DFT results

Pt3NiS8 [R-3m], +0.8% biaxial strain in the (10-10) plane by r2SCAN+D3(BJ) => calculated energy gap 0.3 eV
VSn2S5Se [P3m1] by rev-vdW-DF2 => calculated energy gap 0.0 eV
copper cadmium gallium sulfide CuCd2GaS4 [I-42m] by HSE06 => calculated energy gap 1.9 eV
Fe5PtCoNi3 intermetallic [P4mm] by PBEsol+SOC => calculated energy gap 0.0 eV
Ag2CuIn2 intermetallic [I4mm] by r2SCAN+rVV10 => calculated energy gap 0.0 eV
SnPt2S3Se3 [P3m1], -2.4% biaxial strain in the (0001) plane by DD-RSH-CAM+SOC => calculated energy gap 1.0 eV
TiSSe4O12 [P-1] by HSE06 => calculated energy gap 2.8 eV
GaSb4P2As3 [R3m] by HSE06 => calculated energy gap 0.0 eV
chalcopyrite copper aluminum sulfide by LDA => calculated energy gap 1.8 eV; vs measured: band gap 3.49 eV (chalcopyrite, direct)
MnS6F2 [C2/m], spins alternating (010) planes by DD-r2SCANH => calculated energy gap 3.0 eV
Sn2Se [P63/mmc] by HSEsol => calculated energy gap 0.0 eV
RuNiAl intermetallic [P3m1], on the lattice of CoNiAl by HSE06 => calculated energy gap 0.0 eV
wurtzite ZnSe [P63mc], +3% uniaxial strain along [11-20] by r²SCAN => calculated energy gap 1.8 eV; vs measured: unstrained ZnSe (wurtzite, P63mc): band gap 2.8 eV (0 K, direct)
CB4Cl6O [R3m], at 1 GPa by rev-vdW-DF2 => calculated energy gap 3.9 eV
hafnium titanium telluride HfTi2Te6 [P-31m], +1.2% biaxial strain in the (0001) plane by HSE06+D3(BJ) => calculated energy gap 0.0 eV
boron nitride [F-43m], +3.6% shear strain between [110] and [001] by GFN1-xTB (tight binding) => calculated energy gap 9.1 eV; vs measured: unstrained BN (cubic, F-43m): band gap 6.1 eV (single crystal, indirect, absorption onset, reflectance and transmittance)
VPtGa intermetallic [Cmcm], -3% uniaxial strain along [010] by HSE06 => calculated energy gap 0.0 eV
orthorhombic potassium aluminate, -0.8% biaxial strain in the (001) plane by HSE06 => calculated energy gap 5.9 eV
Ga4AlN2As3 [R3m], at 10 GPa by revTPSS => calculated energy gap 0.0 eV
Au5AsS4 [P-1] by OFR2 => calculated energy gap 0.0 eV
beta-krypton difluoride, at 4 GPa by B1WC => calculated energy gap 4.5 eV
lanthanum bismuth oxide LaBiO4 [C2/c], +0.5% uniaxial strain along [010] by HSE06 => calculated energy gap 2.6 eV
indium zirconium bromide In2ZrBr6 [R-3] by HSE06 => calculated energy gap 2.9 eV
KHBr2 [I4/mcm], +3% shear strain between [001] and [100] by optB88-vdW => calculated energy gap 4.9 eV
tin lead selenide Sn4PbSe5 [I4/m], +1.2% uniaxial strain along [100] by HSE06 => calculated energy gap 0.0 eV
C6Cl2N2S4 [P21/c], at 4 GPa by HSE06+D3(BJ) => calculated energy gap 0.9 eV
Ru4IrNiAl6 [P4mm] by PBEsol => calculated energy gap 0.0 eV
uranium bismuth telluride UBiTe [P4/nmm], +3% biaxial strain in the (001) plane, other dimensions held by PBEsol => calculated energy gap 0.0 eV
MoIr7 [P-6m2] by HSE12s => calculated energy gap 0.0 eV
ZrRhAu intermetallic [I4mm] by vdW-DF-cx => calculated energy gap 0.0 eV
RbHg2InTe4 [I222] by evGW@r2SCAN => calculated energy gap 2.6 eV
P2Se [P-3m1] by HSE06 => calculated energy gap 0.0 eV